r2SCAN on HSE06 geometries predicts that La on Hf's site next to Si on Hf's site in HfZrO4 (Pc) (polar orthorhombic phase, Hf and Zr in alternate (001) planes, charge 0, spin 1/2, about C1 symmetry, nucleus: Zr with 7 O at 2.05 to 2.26 Å, 2.26 Å from the atom with the most spin) (remark: a lower, rearranged state exists) has a quadrupole coupling eQVzz/h of ⁹¹Zr of -41.4 MHz and a net spin on the atom (in its Voronoi cell) of -0.010 electrons. DD-PBE0 on HSE06 geometries predicts that a N–Si defect pair (N$_{\mathrm{O}}$–Si$_{\mathrm{Zr}}$) in m-ZrO$_2$ (charge +2, spin 1/2, on the O site with 3 Zr at a mean 2.09 Å, about C1 symmetry, nucleus: Zr with 6 O at 2.05 to 2.28 Å and 1 N at 2.24 Å, 2.24 Å from the atom with the most spin) has a quadrupole coupling eQVzz/h of ⁹¹Zr of 29.2 MHz and a net spin on the atom (in its Voronoi cell) of -0.009 electrons.